Simulation summary

Task: estimate the hybrid DFT (HSE06) result for HgGaF₄ (P1̄).
Answer: theoretical band-gap energy 4.32 eV

Task: estimate the hybrid DFT (HSE06) result for Cs₂GeSbAs (C2/m).
Answer: theoretical band-gap energy 1.20 eV

Q: What does hybrid DFT (HSE06) give for TlPb₂Ta₃O₁₀ (P4/mmm)?
A: The theoretical band-gap energy is 3.13 eV.

Q: What does hybrid DFT (HSE06) give for H₃B₃O₃ (R3)?
A: The theoretical band-gap energy is 7.34 eV.

Q: What does r2SCAN+D4 give for ScGe₂F₇ (Immm)?
A: The theoretical band-gap energy is 4.14 eV.

Q: What does r2SCAN+rVV10 give for Hf2Ge2Te5Se (P3m1)?
A: The theoretical band-gap energy is 0.00 eV.

Q: What does DD-RSH-CAM with spin-orbit coupling give for BaSrSeS (R3m)?
A: The theoretical band-gap energy is 3.59 eV.

Q: What does r2SCAN+rVV10 give for ScC2O3 (C2/m)?
A: The theoretical band-gap energy is 2.23 eV.